vdW-DF-C09 predicts that Al₂In₂BP₅ (No. 8) (remark: doubtful: the cell and its end members may not have kept one structure) has an energy of mixing from In4BP5 and Al4BP5 in the Cm structure of 3.881 meV/atom.
DFT (PBE) predicts that the Y₂Sc₃AlN₆(010) surface (No. 12) (film thickness 9.7 Å) has a surface energy of 2.08 J/m2.
PBE+D3(BJ) gives a 2D slab of Ga₂TeSe (No. 156) (number of layers: 1) a mean distance to the nearest neighbour of 2.514 Å, a height between the outermost atoms of 4.907 Å and a lattice constant a of 3.931 Å.
MACE-MPA-0 (machine-learned potential) gives Ge₂Sc₃BiSe₄Te₄ (No. 25) a highest zone-centre vibration of the computed cell of 195.4 cm⁻¹.
HSE06@PBE predicts that an O atom occupying a N lattice site (ON) in NaLiAsPN₄ (No. 82) (site fraction 1/16) has a computed widest gap near the Fermi level of 2.426 eV, a computed gap between filled and empty levels of 1.501 eV, a net spin moment of the cell of 1 μB and a largest spin moment on one atom of 0.210 μB.
MACE-MPA-0 (machine-learned potential) predicts that RuCo (No. 10) has a formation energy of 0.17 eV/atom.
DFT (PBE) gives a Zn atom occupying a Ga lattice site (ZnGa) in GaAl₃ (No. 12) (site fraction 1/9) a substitution energy of 0.01 eV.
DFT (PBEsol) predicts that a C atom occupying a N lattice site (CN) (next to 1 Ge and 3 Zn) in ZnGeN₂ (No. 156) (site fraction 1/18) (remark: doubtful: the moment doesn't fit the electron count, so bands are partly filled on this k-mesh) has a net spin moment of the cell of 0.700 μB and a largest spin moment on one atom of 0.092 μB.
r²SCAN+rVV10 gives a 2D slab of Al₂SeS (No. 186) (number of layers: 1) an electron affinity of 3.94 eV.
LAK gives Te₃Se₅ (No. 221) a density of states within about 0.4 eV of the Fermi level of 0.557 states/eV per atom.
DFT (PBE) predicts that Fe substituting for V in AlB2-type VB2 (P6/mmm) (1 in 8) has a lattice constant a of 2.999 Å, a lattice constant c of 3.031 Å, a mean distance from the doped site to its 12 nearest neighbours of 2.298 Å and a change in volume per atom of -0.219 %.
SevenNet-0 (machine-learned potential) predicts that Rb₂ScInF₆ (No. 225) has a volume of 20.3 Å³/atom.
DFT (PBEsol) gives the PbF₂(001) surface (No. 19) (film thickness 4.0 Å) an electron affinity of 1.64 eV.
DFT-LDA gives the MgZnSe₂(112̄0) surface (No. 160) (film thickness 12.2 Å) an electron affinity of 4.04 eV.
revPBE gives a 2D slab of HfPtSSe₃ (No. 6) (N = 2 layers) a computed smallest direct gap of 0.614 eV.
DFT (PBEsol) gives a (110)-cut slab of LiCl (roughly 7 Å in thickness, outermost Li sites occupied by Cu) a mean distance to the nearest neighbour of 2.296 Å, a height between the outermost atoms of 5.626 Å and a distance from a replaced site to the nearest atom of the rest of the film of 2.259 Å.
rVV10 predicts that Sn₂PbGe₅Te₂Se₆ (No. 8) has a formation energy of -0.27 eV/atom.
r2SCAN meta-GGA predicts that the TiNbO₄(100) surface (No. 65) (film thickness 6.6 Å) (remark: doubtful: it includes the strain energy of another functional's geometry) has a surface energy of 0.62 J/m2.
r2SCAN meta-GGA gives Si₂N₂O (No. 36) a hole mass (harmonic mean over directions) of 2.384 m_e.
DFT-LDA predicts that the CrPtTe₂(112̄0) surface (No. 164) (film thickness 8.3 Å) (remark: doubtful) has a spin polarisation near the Fermi level of 21.34 %.
PET-OMat-S (machine-learned potential) predicts that the MgGeAs₂(010) surface (No. 33) (film thickness 4.2 Å) has a surface energy of 0.45 J/m2.
r2SCAN meta-GGA predicts that a 2D slab of In₂TeSe (remark: doubtful) has an electron affinity of 3.94 eV.
DFT (PBEsol) gives the B2 CoSi(110) surface (film thickness 7.8 Å) a net magnetic moment of 0.09 μB/atom.
rev-vdW-DF2 predicts that PdWO₄ (No. 65) has a lattice constant a of 6.551 Å, a lattice constant b of 7.768 Å, a lattice constant c of 2.985 Å, a density of 7.744 g/cm³, a mean distance to the nearest neighbour of 1.950 Å and a mean spacing of the layers of 3.884 Å.
r2SCAN meta-GGA predicts that WC-type NbN has a density of states within about 0.2 eV of the Fermi level of 0.084 states/eV per atom.
DFT-LDA predicts that a 2D slab of InGaS₂ (No. 160) (N = 2 layers) (remark: doubtful) has an ionization energy of 5.68 eV.
WC gives the C14 SrMg₂(101̄0) surface (film thickness 11.1 Å) a density of states within about 0.2 eV of the Fermi level of 0.881 states/eV per atom.
DFT-LDA gives a substitutional Au dopant (AuPt) in Pt (site fraction 1/27) a density of states within about 0.4 eV of the Fermi level of 1.468 states/eV per atom.
DFT (PBEsol) gives a neutral Se vacancy (VSe) (next to 3 In) in a sheet of InGaSe₂ (biaxial strain ε_∥ = +2%, cell size 36 atoms) an ionization energy of 5.50 eV.
PBE+D3(BJ) predicts that a 2D slab of Sb₄SSeTe₄ (No. 8) (N = 2 layers) (remark: doubtful) has an ionization energy of 5.44 eV.
MACE-MPA-0 (machine-learned potential) predicts that Sb substituting for Te (next to 3 Mo) in WMoTe4 (P-6m2) (1 in 16) (remark: doubtful: it includes the strain energy of another functional's geometry) has a substitution energy of 1.01 eV.
r2SCAN meta-GGA predicts that Sn₃GeO₈ (No. 65) has a lattice constant a of 6.600 Å, a lattice constant b of 6.629 Å and a lattice constant c of 6.259 Å.